| Formula | Symmetry | System | Theory | Remark | Result |
|---|---|---|---|---|---|
| K3OI | Pm-3m | O vacancy, in the growth that favours it most | r2SCAN+rVV10 with HSE06 band edges | further charges may be stable | defect formation energy at the valence band maximum (q = +2) -1.41 eV; defect formation energy at the valence band maximum (q = +1) -0.82 eV; defect formation energy at the valence band maximum (q = 0) 1.28 eV |
| BaY2S3 | P-3m1 | (10-10) surface, ending in S (out of YS) over Y (out of YS) and BaS | DFT-r2SCAN | - | γ_surf 0.93 J/m² |
| Ba3GaO5(1 0 1) slab | I4/mcm | top layer a half-occupied layer of O, then Ba | DFT-r2SCAN | - | azimuthally averaged tensile surface stress -0.5 N/m |
| SrIrIn5 | P4/mmm | (101) surface, ending in half a plane of Sr over In | DFT-r2SCAN | - | displacement of surface strontium atoms away from the middle of the slab 0.00 Å |
| Ba2SrIn2O6(1 0 3) slab | I4/mmm | top layer Ba, then O, from the bulk band edges | DFT-r2SCAN | - | conduction band minimum below the vacuum level 1.93 eV |
| CdZn3O4 | Pmn21 | O-site N, 2a site at (0, 0.16, 0.58) | r2SCAN with HSE06 band edges | - | number of unpaired electrons in the 0 charge state 1; number of unpaired electrons in the -1 charge state 0.00 |
| MgO | - | vacancy-mediated Cl diffusion on the O sublattice, rock-salt, charge state +1 | RPA+ on HSE06's orbitals | At the highest saddle the closed shell isn't the lowest electronic state; this method missed its lab check | 3D migration barrier 4.88 eV |
| AgNb2PS10(1 0 0) slab | C2/c | top layer S, then Ag, from the bulk band edges | DFT-HSE06 | - | conduction band minimum below the vacuum level 3.63 eV |
| Tl3Cu3Ta2S8 | C2 | S monovacancy, Wyckoff site 4c, atomic coordinates 0.17, 1.0, 0.93 | r2SCAN+rVV10 with HSE06 band edges | further charges may be stable | number of unpaired electrons in the +2 charge state 0.00; number of unpaired electrons in the +1 charge state 1; number of unpaired electrons in the 0 charge state 0.00; number of unpaired electrons in the -1 charge state 1; number of unpaired electrons in the -2 charge state 2 |
| cubic Sc2O3 | Ia-3 | N on O's site next to interstitial H | DFT-HSE06 | - | metastable ε(+/0) − E_v 0.98 eV; metastable E_c − ε(+/0) 4.71 eV; metastable ε(-/2-) − E_v 3.50 eV; metastable E_c − ε(-/2-) 2.20 eV |
| zinc-blende GaP | - | complex formed by P-site S and a P monovacancy | DFT-r2SCAN | the host may rearrange around S_P–v_P(0); S_P–v_P can rearrange into a lower defect; v_P can rearrange into a lower defect | E_bind (positive if bound) for (S_{P}–V_{P})^{0} formed from S_{P}^{+} + V_{P}^{-} 0.60 eV |
| BaSrCu2O4(0 0 1) slab | Amm2 | top layer O, then Ba, from the bulk band edges | DFT-HSE06 | - | conduction band minimum below the vacuum level 0.29 eV |
| BaPb2(CO3)2F2(01-12) slab | R-3m | top layer F, then PbO and C | r2SCAN+rVV10 | - | γ_surf 0.53 J/m² |
| Sr3Gd4O9 | R3 | - | DFT-r2SCAN | - | hull distance 75 meV per atom; atomisation energy per atom 6.31 eV/atom; mass per unit volume 6.43 g/cm^3 |
| LaRhP(0 0 1) slab | I41md | top layer a half-occupied layer of La, then P | DFT-r2SCAN | - | workfunction 2.22 eV |
| zinc-blende CdTe | - | complex formed by Cd-site In and Cd-site Na | DFT-HSE06 | - | net spin moment at charge 0 0 Bohr magnetons |
| Zn2GeSiN4 | P21 | Si-site Al | DFT-HSE06 | further charges may be stable | ε(0/-) − E_v 0.54 eV; E_c − ε(0/-) 3.62 eV |
| NdOCl | P4/nmm | C on O's site | r2SCAN with HSE06 band edges | further charges may be stable; 4f levels left out | ε(+/0) − E_v 3.38 eV; E_c − ε(+/0) 2.69 eV; ε(0/-) − E_v 3.45 eV; E_c − ε(0/-) 2.62 eV; ε(-/2-) − E_v 3.99 eV; E_c − ε(-/2-) 2.07 eV |
| Th5Bi3(10-10) slab | P63/mcm | top layer Bi, then Th | r2SCAN+rVV10 | - | azimuthally averaged tensile surface stress 2.4 N/m |
| BaCaAu2In2 | P-3m1 | (0001) surface, ending in half a plane of Ba over AuIn | DFT-r2SCAN | - | workfunction 1.69 eV |
| Ti2Ge3Si | C2221 | dilute Ga solute | DFT-r2SCAN | it replaces Si | ΔH_sol at saturation -0.06 eV; misfit volume ΔV 3.4 Å³ per solute atom |
| Sc5SiTe4(1 0 0) slab | I4/m | top layer ScTe, then ScSi | DFT-r2SCAN | - | workfunction 3.47 eV |
| MgNiIr(1 0 1) slab | Imma | top layer a half-occupied layer of Ni, then Mg | DFT-r2SCAN | - | workfunction 3.28 eV |
| Ce2CrN3(0 1 1) slab | Immm | top layer a half-occupied layer of N, then Cr | DFT-r2SCAN | - | workfunction 3.79 eV |